* InGaAsSb in P4/mmm: OFR2 enthalpy of formation 0.00 eV/atom
* C$_{7}$H$_{4}$NiO$_{2}$S$_{7}$ in C2/c, under 4 GPa: r²SCAN+D3(BJ) lowest zone-center optical phonon frequency (negative if imaginary) 52.31 cm-1
* C20H12As4S4 in C2/c: HSE06+D3(BJ) computed E$_{g}$^dir 1.563 eV, m$_{h}$* (harmonic average over directions) 2.669 m0, arithmetic mean of the Voigt and Reuss shear moduli 4.07 GPa, E$_{Hill}$ 10.67 GPa, Poisson's ratio (Voigt–Reuss–Hill average) 0.311
* MgZn$_{3}$S$_{2}$Se$_{2}$ in Fmm2: HSE06 hybrid DFT volume per atom 22.2 A^3/atom
* C6Br6 in P21/c, +1.5% biaxial strain in the (100) plane: r²SCAN+D3(BJ) m$_{e}$* 0.62 m0
* NbW2Mo4 in C2/m, +0.8% uniaxial strain along [001]: PET-MAD-S 1.6 (machine-learned potential) volume per atom 16.2 A^3/atom
* Pb$_{2}$H$_{7}$NS in Cc: r²SCAN+rVV10 enthalpy of formation -0.07 eV/atom
* PdCrO$_{4}$ in Cmmm, UUD spin structure: GGA-PBEsol lattice constant a 6.260 Å, lattice parameter b 6.325 Å, lattice parameter c 2.994 Å, density ρ 6.230 g/cm3, mean nearest-neighbour (NN) spacing 1.878 Å
* Cd$_{5}$Zn$_{3}$S$_{7}$Te in Cm: CAM-B3LYP computed E$_{g}$^dir 4.624 eV
* Ni5PdIn9 in P31m: PET-OMat-S (machine-learned potential) volume per atom 18.6 A^3/atom
* Cr2Te3 in R-3: SevenNet-0 (machine-learned potential) (remark: without LO-TO splitting) maximum zone-center phonon frequency (no LO-TO splitting) 198 cm-1
* Mn$_{6}$CN$_{2}$ in P$\bar{3}$1m: PET-OMat-S (machine-learned potential) volume per atom 9.8 A^3/atom
* KNiSO$_{4}$ in C2/m: PBE+U volume per atom 15.2 A^3/atom
* PtNi$_{3}$Ge$_{4}$ in Pm, uniaxial [010] strain of +1.5%: MACE-MPA-0 (machine-learned potential) strain energy 0.657 meV per atom, stress along the uniaxial loading direction (positive for tension) 0.990 GPa
* TiCo$_{4}$Al$_{3}$ in I4/mmm, under 12 GPa: MGGAC density of electronic states g(E) within roughly 0.2 eV on either side of the Fermi level 0.461 states/eV per atom, spin polarization near E$_{F}$ 72.06 %, highest spin magnetic moment among all atomic sites 0.517 μB
* Ti$_{6}$ZnSn in P4/mmm, uniaxial [001] strain of -3%: vdW-DF3-opt1 density of electronic states g(E) within roughly 0.4 eV on either side of the Fermi level 1.351 states/eV per atom
* AgAlSe$_{2}$ in P4$_{2}$/m: AM05 B$_{0}$ 9 GPa
* Sc4In3Ge in Pmm2: r2SCAN meta-GGA volume per atom 23.0 A^3/atom
* In$_{2}$Ga$_{3}$Al$_{2}$P$_{7}$ in R3m, uniaxial [1$\bar{1}$00] strain of +0.75%: r2SCAN meta-GGA m$_{h}$* (harmonic average over directions) 0.328 m0, strain energy 0.461 meV per atom, stress along the uniaxial loading direction (positive for tension) 0.932 GPa
* hcp Ar in P6$_{3}$/mmc: HSE06+D3 m$_{e}$* 0.60 m0 [experimental value: Ar (solid, Fm-3m): electron mass = 0.45 m_e (from Wannier series of methyl iodide impurity, impurity absorption spectra)]
* GaAl3N4 in R3m: GGA-PBEsol volume per atom 10.7 A^3/atom
* Cr$_{2}$TiW$_{2}$N$_{5}$ in P3m1, +1% isotropic strain within the (0001) plane: HSE06 hybrid DFT highest spin magnetic moment among all atomic sites 2.251 μB
* RbCuCaS2 in Cmme: TM enthalpy of formation -1.19 eV/atom
* Sr$_{2}$ZrTiO$_{6}$ in P4/mmm: revTPSS volume per atom 13.3 A^3/atom
* MnPt$_{2}$Ni$_{3}$ in Pmmm, under 4 GPa: MS2 density of electronic states g(E) within roughly 0.2 eV on either side of the Fermi level 0.660 states/eV per atom, spin polarization near E$_{F}$ -38.43 %, highest spin magnetic moment among all atomic sites 3.692 μB
* LaPt$_{4}$Si in Cmmm: DFT-LDA density of electronic states g(E) within roughly 0.2 eV on either side of the Fermi level 0.445 states/eV per atom
* KAgF$_{3}$ in Pm$\bar{3}$m: GGA-PBEsol density of electronic states g(E) within roughly 0.4 eV on either side of the Fermi level 0.263 states/eV per atom
* ZrMo$_{2}$SnSe$_{8}$ in P2/m, under 4 GPa: DFT-LDA density of electronic states g(E) within roughly 0.4 eV on either side of the Fermi level 0.435 states/eV per atom
* Pd2Fe3Co2 in Imm2: GGA-PBEsol density ρ 9.682 g/cm3, mean nearest-neighbour (NN) spacing 2.482 Å, lattice constant a 2.630 Å, lattice parameter b 3.451 Å, lattice parameter c 18.83 Å, ⟨d⟩ from the Pd site to its 8 NNs 2.604 Å
* NbPd$_{3}$Ge$_{2}$ in P6$_{3}$/mmc: r2SCAN meta-GGA spectral reflectance at 589 nm 48.37 %, index of refraction n for 193 nm light 1.648, extinction coefficient κ (λ = 193 nm) 2.174
* CdGa$_{4}$Sb$_{4}$Se in R3m: r2SCAN meta-GGA enthalpy of formation -0.33 eV/atom
* In$_{4}$AgAl$_{3}$ in P4/mmm: r²SCAN+SOC density of electronic states g(E) within roughly 0.2 eV on either side of the Fermi level 0.367 states/eV per atom